Calculated properties

formula; symmetry; case; method; remark; result
Sc4Al3N7; Cm; neutral N vacancy (site 5 of 7), 42-atom cell; HSE06; -; "calculated widest gap near the Fermi level 0.779 eV; calculated gap between filled and empty levels 0.000 eV"
tetragonal Sc2O; #141; -; vdW-DF-cx; -; density of states within about 0.2 eV of the Fermi level 0.742 states/eV per atom
monoclinic ordered SnS0.5Se1.5; #8; 2D sheet, 1-layer-thick film; G0W0+BSE; -; binding energy of the lowest direct exciton 0.665 eV
orthorhombic InTeS; #63; -; r2SCAN; -; density of states within about 0.4 eV of the Fermi level 0.174 states/eV per atom
tetragonal ordered CdS0.4Se0.6; #119; (1 0 0) surface plane, 8.5 Å thick film; r2SCAN; -; ionization energy 6.03 eV
monoclinic Fe2VS4; #6; -; PET-OMat-S (machine-learned potential); -; bulk modulus 50 GPa
rhombohedral ordered Si0.5Ge0.5; #146; Co substituting for Si (site 3 of 4), 1 out of 24; r2SCAN; -; substitution energy 1.67 eV
FePd9Sn2; P4/mmm; neutral Fe-on-Sn antisite, 24-atom cell, from the pure elements; mBEEF; doubtful: it includes the strain energy of another functional's geometry; formation energy 1.64 eV
tetragonal Ni3Ta2; #129; (1 1 0) surface plane, 8.9 Å thick film; EAM (force field); -; surface energy 1.98 J/m²
MgHg3S4; P-43m; -; MVS; -; electron effective mass 0.17 electron masses
orthorhombic VAlO4; #63; (1 1 0) surface plane, 9.1 Å thick film; PBEsol; -; surface energy 1.41 J/m²
tetragonal Cu5Ni4; #139; (1 0 0) surface plane, 11.2 Å thick film; HSE06; doubtful; work function 4.25 eV